Computed values

Measurements on SnCl2 (Pnma) find a density of 3.95 g/cm³ (orthorhombic, 298 K). rev-vdW-DF2 gives cotunnite-type SnCl2 (Pnma) a calculated density of 3.91 g/cm3.

r2SCAN predicts that orthorhombic LaZr2Si2 (Cmmm) has a calculated density of 5.60 g/cm3, an E_hull (compound itself excluded from the hull) of 250 meV/atom, an E_coh of 5.54 eV/atom and a DOS at the Fermi level of 0.83 per eV per atom.

r2SCAN+rVV10 gives NaBeF3 (P21) a calculated density of 2.58 g/cm3 and an E_coh of 4.87 eV/atom.

r2SCAN+rVV10 gives cubic ZrMo3 (Pm-3n) a calculated density of 9.14 g/cm3, an E_hull (compound itself excluded from the hull) of 352 meV/atom, an E_coh of 5.74 eV/atom and a DOS at the Fermi level of 1.00 per eV per atom.

r2SCAN+rVV10 gives hexagonal HgAsO3 (P63/mcm) a calculated density of 6.91 g/cm3, an E_hull (compound itself excluded from the hull) of -4 meV/atom and an E_coh of 3.56 eV/atom.

r2SCAN predicts that hexagonal Ca2Pb (P63/mmc) has a calculated density of 5.15 g/cm3, an E_hull (compound itself excluded from the hull) of 21 meV/atom, an E_coh of 3.02 eV/atom and a DOS at the Fermi level of 0.10 per eV per atom.

r2SCAN predicts that monoclinic Ag3Ir(CN)6 (C2/m) has a calculated density of 3.96 g/cm3, an E_hull (compound itself excluded from the hull) of 305 meV/atom and an E_coh of 5.34 eV/atom.

r2SCAN predicts that monoclinic Ta2MoH2 (C2/c) has a calculated density of 13.51 g/cm3, an E_hull (compound itself excluded from the hull) of 28 meV/atom, an E_coh of 5.40 eV/atom and a DOS at the Fermi level of 0.29 per eV per atom.

r2SCAN gives rhombohedral Ca3BiSb (R-3) a calculated density of 3.91 g/cm3, an E_hull (compound itself excluded from the hull) of 82 meV/atom and an E_coh of 3.27 eV/atom.

r2SCAN gives tetragonal SrCuSn3 (I4mm) a calculated density of 6.51 g/cm3, an E_coh of 3.43 eV/atom and a DOS at the Fermi level of 0.259 per eV per atom.

r2SCAN predicts that Li7NbO4F4 (Fmm2) has a calculated density of 3.44 g/cm3, an E_hull (compound itself excluded from the hull) of 29 meV/atom and an E_coh of 4.89 eV/atom.

r2SCAN gives YTcRhB2 (Fdd2) a calculated density of 7.13 g/cm3, an E_hull (compound itself excluded from the hull) of 75 meV/atom, an E_coh of 6.25 eV/atom and a DOS at the Fermi level of 0.30 per eV per atom.

r2SCAN predicts that rhombohedral AgBiF4 (R-3m) has a calculated density of 6.99 g/cm3 and an E_coh of 3.53 eV/atom.

r2SCAN predicts that Ca2In3Al (P3m1) has a calculated density of 4.84 g/cm3, an E_hull (compound itself excluded from the hull) of 14 meV/atom, an E_coh of 3.01 eV/atom and a DOS at the Fermi level of 0.13 per eV per atom.

r2SCAN predicts that hexagonal Na3LuSi2O7 (P63/m) has a calculated density of 3.98 g/cm3, an E_hull (compound itself excluded from the hull) of 9 meV/atom and an E_coh of 5.72 eV/atom.

r2SCAN gives CsPbClF2 (P4mm) a calculated density of 4.95 g/cm3, an E_hull (compound itself excluded from the hull) of 50 meV/atom and an E_coh of 3.69 eV/atom.